First-principles data

- Sc$_{5}$Fe in No. 12, (110)-oriented surface, slab thickness = 12.2 Å: vdW-DF-C09 electron work function 2.21 eV
- Ta$_{2}$W$_{2}$S$_{7}$Te in No. 1, neutral sulfur vacancy (site 6 of 7), 24-atom supercell, elemental reference states: PET-OMAD-S (machine-learned potential) (remark: doubtful: it includes the strain energy of another functional's geometry) ΔE$_{f}$ 3.39 eV
- YRh3P in I4mm: PET-OMAD-S (machine-learned potential) B$_{0}$ 175 GPa
- B$_{3}$Si in No. 74, manganese substituting for silicon (site 1 of 2), 1-in-16 replacement: r²SCAN unit-cell parameter a 8.376 Å, cell length b 12.59 Å, lattice parameter c 6.203 Å, average nearest-neighbor distance at the 2-coordinate dopant site 2.058 Å, ΔV/V (per-atom volumes) 0.373 %